DFT results

DFT (PBEsol) predicts that the hcp hafnium(10-10) surface (10.9 Å thick layer) has a D(E) averaged from about 0.2 eV below to about 0.2 eV above EF of 1.282 states/eV per atom.
SCAN gives the vanadium aluminum carbide MAX phase(11-20) surface (7.2 Å thick layer) a D(E) averaged from about 0.2 eV below to about 0.2 eV above EF of 0.616 states/eV per atom.
DFT (PBEsol) gives the (100) surface of LaCu2Si2 (I4/mmm) (6.2 Å film) a D(E) averaged from about 0.2 eV below to about 0.2 eV above EF of 0.542 states/eV per atom.
DFT (PBE) predicts that Sc4CdPb (P-6m2) has a D(E) averaged from about 0.2 eV below to about 0.2 eV above EF of 1.368 states/eV per atom.
PBE+D2 gives a sheet of MoTe2 (P21/m) (2 layers) a D(E) averaged from about 0.2 eV below to about 0.2 eV above EF of 0.308 states/eV per atom.
DFT (PBEsol) predicts that the C40 niobium disilicide(0001) surface (P6222) (6.6 Å thick layer) has a D(E) averaged from about 0.2 eV below to about 0.2 eV above EF of 0.890 states/eV per atom.
DFT (PBEsol) predicts that the ZrTiSi2(010) surface (Pmn21) (20.3 Å thick layer) has a D(E) averaged from about 0.2 eV below to about 0.2 eV above EF of 0.495 states/eV per atom.
MS2 predicts that Ag2NiSn (P4/nmm) has a D(E) averaged from about 0.2 eV below to about 0.2 eV above EF of 0.424 states/eV per atom.
DFT (PBEsol) predicts that the WMo(001) surface (Imma) (4.4 Å thick layer) has a D(E) averaged from about 0.2 eV below to about 0.2 eV above EF of 0.858 states/eV per atom.
DFT-LDA predicts that a thin film exposing the (110) face of WSi2 (tungsten disilicide) (roughly 9 angstroms thick) has a D(E) averaged from about 0.2 eV below to about 0.2 eV above EF of 0.494 states/eV per atom.
RPBE gives a thin film exposing the (001) face of Co (cobalt) (≈9 Å thick, Co → Cu substitution at the outermost Co sites) a D(E) averaged from about 0.2 eV below to about 0.2 eV above EF of 0.950 states/eV per atom, a spin polarization near the Fermi level of -66.96 % and a highest spin moment of any atom of 1.653 μ_B.
DFT (PBE) predicts that a thin film exposing the (10-11) face of Sb (antimony) (≈11 Å thick, Sb → In substitution at the outermost Sb sites) (remark: doubtful: a label or description may not fit the structure that was computed) has a D(E) averaged from about 0.2 eV below to about 0.2 eV above EF of 0.299 states/eV per atom.
PW91 predicts that the (100) face of AlSb (aluminum antimonide) (I-4m2) (8.2 Å thick layer) has a D(E) averaged from about 0.2 eV below to about 0.2 eV above EF of 0.476 states/eV per atom.
DFT (PBEsol) predicts that the HfNi2GaAs(100) surface (I4mm) (5.7 Å thick layer) has a D(E) averaged from about 0.2 eV below to about 0.2 eV above EF of 0.608 states/eV per atom.
PBE+D3(BJ) gives a two-dimensional structure of HfTaS2Se2 (P2/m) (1 monolayer) a D(E) averaged from about 0.2 eV below to about 0.2 eV above EF of 0.361 states/eV per atom.
DFT-LDA predicts that the fcc copper(001) surface (3.6 Å thick layer) has a D(E) averaged from about 0.2 eV below to about 0.2 eV above EF of 0.342 states/eV per atom.
DFT (PBEsol) predicts that the (10-10) surface of Zr3CN2 (P-3m1) (8.5 Å film) has a D(E) averaged from about 0.2 eV below to about 0.2 eV above EF of 0.337 states/eV per atom.
rev-vdW-DF2 gives a sheet of MnBi2P2I2 (R-3m) (2 layers) (remark: doubtful) a D(E) averaged from about 0.2 eV below to about 0.2 eV above EF of 0.146 states/eV per atom and a spin polarization near the Fermi level of -13.99 %.
DFT (PBEsol) predicts that the rock-salt titanium nitride(110) surface (9.0 Å thick layer) has a D(E) averaged from about 0.2 eV below to about 0.2 eV above EF of 0.390 states/eV per atom.
DFT (PBE) predicts that the (10-10) face of ZrN (zirconium nitride) (P63/mmc) (11.0 Å thick layer) has a D(E) averaged from about 0.2 eV below to about 0.2 eV above EF of 0.390 states/eV per atom.
WC predicts that FeNiB2 (Pmn21) (remark: doubtful) has a D(E) averaged from about 0.2 eV below to about 0.2 eV above EF of 0.276 states/eV per atom.
DFT (PBE) predicts that the (11-20) surface of CdZnNF (P3m1) (10.2 Å film) has a D(E) averaged from about 0.2 eV below to about 0.2 eV above EF of 0.149 states/eV per atom.
DFT (PBE) predicts that TiNiSi2 (Pmmn) has a D(E) averaged from about 0.2 eV below to about 0.2 eV above EF of 0.342 states/eV per atom.
vdW-DF predicts that the Fe2PtPd(110) surface (Pmmm) (4.3 Å thick layer) has a D(E) averaged from about 0.2 eV below to about 0.2 eV above EF of 0.827 states/eV per atom, a spin polarization near the Fermi level of -68.07 % and a highest spin moment of any atom of 3.063 μ_B.
DFT (PBEsol) gives the PtPd3Ni2Si3(010) surface (Amm2) (5.3 Å thick layer) a D(E) averaged from about 0.2 eV below to about 0.2 eV above EF of 0.368 states/eV per atom.
WC gives the Ru2ZnSi(110) surface (P4/mmm) (8.2 Å thick layer) a D(E) averaged from about 0.2 eV below to about 0.2 eV above EF of 1.034 states/eV per atom.
DFT (PBE) gives the (100) surface of PbSiGe2 (Pmn21) (4.2 Å film) a D(E) averaged from about 0.2 eV below to about 0.2 eV above EF of 0.582 states/eV per atom.
DFT (PBE) predicts that the Ga3SbS4(100) surface (I4/mmm) (5.5 Å thick layer) (remark: doubtful) has a D(E) averaged from about 0.2 eV below to about 0.2 eV above EF of 0.363 states/eV per atom.
DFT (PBE) gives the (100) surface of TiNiSi (P4/nmm) (5.4 Å film) a D(E) averaged from about 0.2 eV below to about 0.2 eV above EF of 1.022 states/eV per atom.
PBE+D3(BJ) predicts that the (010) surface of FeB-type LaSi (Pnma) (5.9 Å film) has a D(E) averaged from about 0.2 eV below to about 0.2 eV above EF of 1.067 states/eV per atom.
AM05 gives the (111) surface of PdAl2 (Fm-3m) (13.7 Å film) a D(E) averaged from about 0.2 eV below to about 0.2 eV above EF of 0.403 states/eV per atom.
WC gives the (10-10) face of TiSi (titanium monosilicide) (P63/mmc) (11.8 Å thick layer) a D(E) averaged from about 0.2 eV below to about 0.2 eV above EF of 0.581 states/eV per atom.